PET-OMat-S (machine-learned potential) run on hcp Ag (space group P63/mmc), +2% biaxial strain in the (11-20) plane finished: energy relative to the unstrained cell = 4.873 meV/atom, mean in-plane stress, positive in tension = 2.217 GPa
AM05 run on B3N2P (space group Imm2), +2.4% biaxial strain in the (100) plane finished: energy relative to the unstrained cell = 19.11 meV/atom, mean in-plane stress, positive in tension = 16.32 GPa
r2SCAN run on AuCuAl2Se4 (space group I-4), +1.12% shear strain between [100] and [001] finished: energy relative to the unstrained cell = 0.121 meV/atom, shear stress = 0.152 GPa
SevenNet-l3i5 (machine-learned potential) run on Na2CuAs (space group Cmcm), +2% uniaxial strain along [001] finished: energy relative to the unstrained cell = 0.894 meV/atom, uniaxial stress, positive in tension = 0.659 GPa
PBEsol run on KBiO2 (space group C2/c), +1% biaxial strain in the (010) plane finished: energy relative to the unstrained cell = 1.129 meV/atom, mean in-plane stress, positive in tension = 0.958 GPa
MEAM (force field) run on V3Ni2 (space group I4/mmm), -1% uniaxial strain along [001] finished: energy relative to the unstrained cell = 1.043 meV/atom, uniaxial stress, positive in tension = -2.626 GPa
LDA run on GeSiO4 (space group Cmmm), +1.5% shear strain between [001] and [100] finished: energy relative to the unstrained cell = 1.315 meV/atom, shear stress = 3.360 GPa
WC run on CdSe (space group P4_2/mnm), +3.6% shear strain between [110] and [001] finished: energy relative to the unstrained cell = 1.099 meV/atom, shear stress = 0.331 GPa
optB88-vdW run on layered hexagonal MgMoN2, +3% biaxial strain in the (0001) plane finished: energy relative to the unstrained cell = 33.96 meV/atom, mean in-plane stress, positive in tension = 17.18 GPa
PET-OMat-S (machine-learned potential) run on Ruddlesden-Popper Ba2SnO4 (space group I4/mmm), +1.6% biaxial strain in the (001) plane, other dimensions held finished: energy relative to the unstrained cell = 5.567 meV/atom, mean in-plane stress, positive in tension = 3.154 GPa
PET-OMat-S (machine-learned potential) run on Ta2Si3C4Ge (space group I-4m2), -3% biaxial strain in the (110) plane finished: energy relative to the unstrained cell = 12.70 meV/atom, mean in-plane stress, positive in tension = -5.110 GPa
PBEsol run on In4As3Sb (space group R3m), -1.5% biaxial strain in the (0001) plane, other dimensions held finished: energy relative to the unstrained cell = 5.375 meV/atom, mean in-plane stress, positive in tension = -1.994 GPa